DFT results

Crystal  System  Method  Remark  ¹⁷O quadrupolar coupling constant C_Q [MHz]
amorphous phase of InGaZnO<sub>4</sub> (270 K/ps quench)  O atom (bonded to 3 In and 1 Ga at 1.93 to 2.31 Å), quenched sample no. 8, free of defects  LAK on r2SCAN geometries  such values missed their lab check; a learned potential made the glass  -2.55